Crystal & Space group & Method & Result \\
\hline
Zn₆Mg₆Y & No. 71 & r2SCAN & Im ε_inter at ħω = 3 eV 11; Im ε_inter at ħω = 5 eV 2.7 \\
Al₃AuCuNiZr₃ & No. 174 & r2SCAN & Im ε_inter at ħω = 0.5 eV 42; Im ε_inter at ħω = 0.75 eV 53; Im ε_inter at ħω = 1 eV 48; Im ε_inter at ħω = 1.25 eV 33; Im ε_inter at ħω = 1.5 eV 25; Im ε_inter at ħω = 2 eV 21 \\
MgAu6Zn6 & P6/mmm & r2SCAN & Im ε_inter at ħω = 3 eV 8.3; Im ε_inter at ħω = 5 eV 4.3 \\
TaMoGaC & P-6m2 & r2SCAN & Im ε_inter at ħω = 3 eV 16; Im ε_inter at ħω = 5 eV 9.2 \\
Pd₁₅Mg₄Te & No. 123 & r2SCAN & Im ε_inter at ħω = 0.5 eV 117; Im ε_inter at ħω = 0.75 eV 56; Im ε_inter at ħω = 1 eV 38; Im ε_inter at ħω = 1.25 eV 27; Im ε_inter at ħω = 1.5 eV 25; Im ε_inter at ħω = 2 eV 20 \\
Nb₅HfC₄ & No. 12 & r2SCAN & Im ε_inter at ħω = 0.5 eV 54; Im ε_inter at ħω = 0.75 eV 36; Im ε_inter at ħω = 1 eV 30; Im ε_inter at ħω = 1.25 eV 27; Im ε_inter at ħω = 1.5 eV 27; Im ε_inter at ħω = 2 eV 20 \\
Cu₃Mg₄ & No. 139 & r2SCAN & Im ε_inter at ħω = 0.5 eV 47; Im ε_inter at ħω = 0.75 eV 20; Im ε_inter at ħω = 1 eV 14; Im ε_inter at ħω = 1.25 eV 26; Im ε_inter at ħω = 1.5 eV 32; Im ε_inter at ħω = 2 eV 16 \\
CuBaP & No. 187 & r2SCAN & Im ε_inter at ħω = 0.5 eV 0.27; Im ε_inter at ħω = 0.75 eV 0.01; Im ε_inter at ħω = 1 eV 0.04; Im ε_inter at ħω = 1.25 eV 0.44; Im ε_inter at ħω = 1.5 eV 4.5; Im ε_inter at ħω = 2 eV 17 \\
GaAu₂Ca₃ & No. 123 & r2SCAN & Im ε_inter at ħω = 0.5 eV 73; Im ε_inter at ħω = 0.75 eV 32; Im ε_inter at ħω = 1 eV 15; Im ε_inter at ħω = 1.25 eV 9.1; Im ε_inter at ħω = 1.5 eV 8.9; Im ε_inter at ħω = 2 eV 4.6 \\
Bi₂Sc₂Ba & No. 139 & r2SCAN+rVV10 & Im ε_inter at ħω = 0.5 eV 8.8; Im ε_inter at ħω = 0.75 eV 6.5; Im ε_inter at ħω = 1 eV 3.6; Im ε_inter at ħω = 1.25 eV 4.2; Im ε_inter at ħω = 1.5 eV 5.9; Im ε_inter at ħω = 2 eV 11 \\
AuIrSc₂ & No. 123 & r2SCAN & Im ε_inter at ħω = 3 eV 8.8; Im ε_inter at ħω = 5 eV 9.6 \\
MoRh4Pt4 & P1 & r2SCAN & Im ε_inter at ħω = 0.5 eV 230; Im ε_inter at ħω = 0.75 eV 139; Im ε_inter at ħω = 1 eV 94; Im ε_inter at ħω = 1.25 eV 72; Im ε_inter at ħω = 1.5 eV 59; Im ε_inter at ħω = 2 eV 38 \\
SnAu₆Ag₂ & No. 12 & r2SCAN & Im ε_inter at ħω = 0.5 eV 92; Im ε_inter at ħω = 0.75 eV 60; Im ε_inter at ħω = 1 eV 39; Im ε_inter at ħω = 1.25 eV 20; Im ε_inter at ħω = 1.5 eV 15; Im ε_inter at ħω = 2 eV 10 \\
Fe2Si3 & P-3m1 & r2SCAN & Im ε_inter at ħω = 0.5 eV 36; Im ε_inter at ħω = 0.75 eV 25; Im ε_inter at ħω = 1 eV 19; Im ε_inter at ħω = 1.25 eV 16; Im ε_inter at ħω = 1.5 eV 14; Im ε_inter at ħω = 2 eV 10 \\
AuPd₃Ca₃ & No. 63 & r2SCAN & Im ε_inter at ħω = 3 eV 7.3; Im ε_inter at ħω = 5 eV 4.9 \\
Ag₂CuPt & No. 99 & r2SCAN & Im ε_inter at ħω = 3 eV 8.3; Im ε_inter at ħω = 5 eV 4.4 \\